| Compound | Symmetry | Case | Method | Remark | Result |
|---|---|---|---|---|---|
| PtPdSi<sub>2</sub> | Pmn2<sub>1</sub> | neutral silicon monovacancy (V<sub>Si</sub>) (site 2 of 2), cell size N<sub>atoms</sub> = 32 | DFT (PBE) | - | average DOS within approximately ±0.4 eV of the Fermi level 0.251 states/eV per atom |
| Mg<sub>3</sub>STe<sub>2</sub> (11-20) surface | P-3m1 | 10.0 Å thick layer | revPBE+D3(BJ) | - | electron affinity 3.95 eV |
| ordered WSe<sub>1.5</sub>S<sub>0.5</sub> | Cm | two-dimensional (2D) nanosheet, 1 monolayer | DFT-LDA | doubtful | ionisation energy 5.63 eV |
| ordered Hf<sub>0.75</sub>Zr<sub>0.25</sub>O<sub>2</sub> | Amm2 | neutral hafnium monovacancy (V<sub>Hf</sub>) (site 1 of 2), 24-atom supercell, elemental reference states | DFT (PBE) | doubtful: it includes the strain energy of another functional's geometry | E<sub>form</sub> 17.08 eV |
| Mo<sub>6</sub>C<sub>5</sub> (110) surface | C2/m | 13.2 Å thick layer | r²SCAN+SOC | - | average DOS within approximately ±0.2 eV of the Fermi level 0.402 states/eV per atom |
| palladium diarsenide | - | (001)-oriented film, around 9 angstroms thick, outermost arsenic swapped out for phosphorus | DFT (PBEsol) | - | average DOS within approximately ±0.2 eV of the Fermi level 0.277 states/eV per atom |
| ZnSnPAs | Cc | - | DFT (PBE) | - | cell volume per atom 24.6 Å^3/atom |
| ordered Sn<sub>0.25</sub>Ge<sub>0.75</sub> (10-10) surface | P-3m1 | 7.2 Å film with H-terminated surfaces | DFT-LDA | - | computed electronic band gap 0.65 eV |
| Fe<sub>2</sub>NiO<sub>3</sub> | I4/mmm | - | PET-OMat-S (machine-learned potential) | - | lowest ω<sub>opt</sub>(Γ) (< 0 if imaginary) 131.6 cm-1 |
| ScSb<sub>3</sub>Se<sub>2</sub>Te<sub>4</sub> | - | two-dimensional (2D) nanosheet | DFT (PBE) | - | a-axis length 4.161 Å; cell length b 7.361 Å; out-of-plane distance between the outermost atoms 7.088 Å |
| molybdenum diphosphide (010) surface | Cmc2<sub>1</sub> | 11.2 Å thick layer | DFT (PBEsol) | - | vacuum work function 4.83 eV |
| ordered Sc<sub>0.5</sub>In<sub>0.5</sub>N | C2/m | neutral scandium monovacancy (V<sub>Sc</sub>) (site 1 of 2), cell size N<sub>atoms</sub> = 24 | DFT (PBEsol) | doubtful: the moment doesn't fit the electron count, so bands are partly filled on this k-mesh | total magnetic moment per cell 1.609 μ_B; maximum atom-resolved spin moment 0.159 μ_B |
| lutetium oxyfluoride | R-3m | - | SevenNet-l3i5 (machine-learned potential) | - | formation enthalpy -3.95 eV/atom |
| ordered Ta<sub>0.5</sub>Nb<sub>3.5</sub>CN | Pm | - | DFT (r2SCAN) | - | formation enthalpy -0.79 eV/atom |
| ordered TiSi<sub>0.75</sub>Ge<sub>0.25</sub> | Cmmm | - | PW91 | - | average DOS within approximately ±0.4 eV of the Fermi level 0.594 states/eV per atom |
| hafnium diselenide | - | platinum at the hafnium position (Pt<sub>Hf</sub>) in a sheet, 1 in every 12 substituted | hybrid DFT (HSE06) | - | computed widest band gap in the vicinity of the Fermi level 1.159 eV; computed E<sub>LUMO</sub> − E<sub>HOMO</sub> 1.159 eV |